Crystal, Space group, Case, Functional, Remark, Result
AuCd-type PtMo, -, "(100) surface, 4.5 Å film", GGA-PBE, -, surface energy 2.15 J/m²
Cu3AgO2, -, "thin (0001)-oriented layer, about 12 Å thick (on the ordered crystal's own axes)", DFT-LDA, -, ionization potential 5.75 eV
α-CdSO4, No. 31, "In incorporated on the Cd sublattice (InCd), 1 in 4", GGA-PBE, doubtful, net spin moment of the cell 0.316 μB; largest spin moment on one atom 0.142 μB
Al3GaB2As4P2, No. 8, -, GGA-PBE, -, mean distance from P to its nearest neighbour 2.027 Å; mean distance from As to its nearest neighbour 2.220 Å